First-principles data

r2SCAN ΔSCF on HSE06 geometries predicts that a Si atom (bonded to 4 O at 1.58 to 1.74 Å; 2.3 Å from the defect's centre; 3.3 Å into the amorphous SiO2 from the interface) at interstitial H (charge +1; 4.3 Å into the amorphous SiO2 from the interface) in a stack of SiO2/Si(110) stack (remark: atoms' shifts narrowly missed their lab check; one small model of the interface; the frozen core made Si's shifts 12% too large in test molecules) has an EB(Si 2p, with defect) − EB(Si 2p, same atom without defect) of 1.55 eV.